Simulation summary

Formula & Space group & System & Functional & Mixing energy per atom (ΔE$_{mix}$) [meV atom⁻¹] & Regular-solution coefficient of the mixing energy [eV per shared site] & Spin magnetisation per atom [μB per atom] & Density ρ [g/cm3] & Excess volume relative to Vegard's law [%] \\
\hline
BaTi$_{0.75}$Nb$_{0.25}$O$_3$ & Pm-3m & disordered solid solution & r²SCAN & -17.2 & -0.460 & 0.01 & 6.23 & 0.3 \\